DFT results

compound & system & theory & remark & result \\
\hline
slab model of the orthorhombic Pca21 HfO2 (011) surface (free-standing, 8 cation layers) & polar axis c, with 1 × (F⁻ added on the positive face and H⁺ added on the negative face) per 37 Å² cell & r2SCAN+rVV10 & not checked against measurements & mean metal–ligand bond distance ⟨d⟩ in metal layer 7 numbered from the positive polar face 2.137 Å; mean metal–ligand bond distance ⟨d⟩ in metal layer 8 numbered from the positive polar face 2.080 Å \\
monoclinic ZrO2, space group P21/c, doped with manganese (9.38% of cation sites) and containing 4.69% compensating oxygen vacancies & stress-free, one quasi-random Zr29Mn3O61 cell & r2SCAN & - & average low-frequency dielectric constant at constant strain 19.3; smallest principal component of the clamped static dielectric tensor 16.8; ε2^S (static, ε1^S ≤ ε2^S ≤ ε3^S, principal values) 20.0; largest principal static dielectric constant at fixed strain 21.1 \\
bare W(110) surface & surface W atom (bonded to 10 W, and to Cl of the adsorbate; level with the adsorbate-free surface's top heavy atom; one of 2 alike) beside reacted MoO2Cl2 (split into ClMoO2 (on W) and Cl (on W)), coverage 0.88 per nm² & r2SCAN on r2SCAN+rVV10 geometries & other products may be lower & ground-state Bader charge of W 0.14 e; q_Bader(W) with the core hole (hole charge included) -0.43 e; range (max − min) of W 4f7/2 shifts over like atoms in the initial-state approximation 0.10 eV \\
gas-phase dissociation Ni(CO)3(SMe2) → Ni(CO)3 + Me2S & - & B2GP-PLYP-D3(BJ)//ωB97X-D3(BJ) & not checked against measurements & 0 K bond dissociation energy 1.33 eV \\
elementary step RuH2(PF3)* → RuH2* + PF3* on the Ru/Si-terminated (110) surface of RuSi in the CsCl structure type & - & RPBE//rev-vdW-DF2 & this method puts whole depositions too far uphill & ΔE of reaction with adsorbates at infinite separation 0.29 eV \\
the gas-phase ion-pair formation e⁻ + InClBr2 → InClBr⁺ + Br⁻ + e⁻ & - & CCSD(T)//ωB97X-D3(BJ) & not checked against measurements & 0 K thermochemical limit for the reaction 7.87 eV \\
transformation of CH3C(O)OOH plus SiH2(OH)(SiH2PH2) into CH3COOH plus SiH2(OH)(OSiH2PH2) under aqueous conditions & undissociated molecules at 1 mol/L in pure water, no explicit solvent & ωB97M-V/SMD//B3LYP-D4 & checked against only a few measurements & free-energy change ΔG from reactants to products at 25 °C -539.2 kJ/mol; ΔE_elec of reaction -548.6 kJ/mol \\
α-cristobalite SiO2(101) with 4.9 single silanols per nm² & band of the symmetric C-H stretch of CH2 bonded to C and Si (one mode per cell) at the reacting site after the step O-H* + Si(nPr)(OMe)3 → O-Si(nPr)(OMe)2* + MeOH, 1.6 nm² cell & r2SCAN+rVV10 & not checked against measurements; the product may have lower forms & infrared intensity I⊥ (per cell, field perpendicular to the surface plane) 4.1 km/mol \\